4H-SiC (P63mc), I on C's site, 4H polytype, hexagonal (h) C site, charge +3
functional: PBEsol (partly with r²SCAN force constants) + T-matrix
remark: not checked against measurements; the defect's scattering is probably a little low; a weak resonance can come from the cell's size; from a small supercell, whose images affect the defect strongly
resonance frequency for phonon scattering: 3.7 THz